With BEEF-vdW, we obtain for an Ir atom occupying a Pt lattice site in L10 NiPt (P4/mmm, #123) (1 of 16 replaced) (remark: doubtful: it includes the strain energy of another functional's geometry) a substitutional energy of 0.46 eV.
With optB88-vdW, we obtain for a Fe atom occupying an Ir lattice site in Mg₂IrInO₆ (R3, #146) (1 of 4 replaced) (remark: not the ground state; doubtful: it includes the strain energy of another functional's geometry) a substitutional energy of -1.40 eV.
With DFT-HSE06, we obtain for a Cr atom occupying a Cu lattice site in MnCo₂CuN (P2/m, #10) (1 of 6 replaced) a substitutional energy of 1.46 eV.
Calculations on a Bi atom occupying a C lattice site in CuBC₄N₄ (P4̄3m, #215) (1 of 16 replaced) with DFT (LDA) (remark: doubtful: it includes the strain energy of another functional's geometry) yield a substitutional energy of 3.61 eV.
With r2SCAN+SOC, we obtain for a P atom occupying a N lattice site (site 3 of 6) in ordered Zr₀.₅Ti₀.₅N (P4mm, #99) (1 of 24 replaced) a substitutional energy of 4.39 eV.
With DFT-r2SCAN, we obtain for a Cu atom occupying a Co lattice site in TiFeCo₄ (F4̄3m, #216) (1 of 16 replaced) (remark: doubtful) a substitutional energy of 0.55 eV.
Calculations on P substituting for O (4-fold site) in BaNb4O6 (Cmmm) (1 in 18) with r2SCAN+D3(BJ) (remark: doubtful: it includes the strain energy of another functional's geometry) yield a substitutional energy of 6.55 eV.
With DFT-PBEsol, we obtain for a Ga atom occupying an Al lattice site (site 1 of 2) in MnAl₃ (I4/mmm, #139) (1 of 27 replaced) a substitutional energy of 0.13 eV.
Calculations on a Sb atom occupying a Bi lattice site in Pd₃Bi₂MnO₈ (P1̄, #2) (1 of 4 replaced) with DFT-HSE06 (remark: doubtful: it includes the strain energy of another functional's geometry) yield a substitutional energy of 0.11 eV.
Calculations on a P atom occupying a N lattice site in Ca₂PtAuN (P4/mmm, #123) (1 of 8 replaced) with DFT-HSE06 yield a substitutional energy of 0.17 eV.
Calculations on a Sr atom occupying a Ca lattice site in CaMgAl₄ (F4̄3m, #216) (1 of 8 replaced) with DFT-r2SCAN yield a substitutional energy of 0.43 eV.
Calculations on a Re atom occupying a Pt lattice site in L12 PtCu₃ (1 of 8 replaced) with DFT-PBEsol yield a substitutional energy of 2.60 eV.
With DFT-HSE06, we obtain for an In atom occupying a Sn lattice site in Ni₆SnSe₂ (Cm, #8) (1 of 4 replaced) a substitutional energy of 0.33 eV.
With DFT (LDA), we obtain for Ge substituting for Ga in ScGa2AlN4 (Cmmm) (1 in 8) (remark: doubtful: it includes the strain energy of another functional's geometry) a substitutional energy of 1.16 eV.
Calculations on a Cu atom occupying an Au lattice site in TiAu₄Zn₃ (P4/mmm, #123) (1 of 16 replaced) with DFT-HSE06 yield a substitutional energy of 0.40 eV.
With PET-OMAD-S (machine-learned potential), we obtain for a Nb atom occupying a Ta lattice site (site 2 of 2) in K₂BaTa₃O₉ (P3̄m1, #164) (1 of 6 replaced) a substitutional energy of 0.51 eV.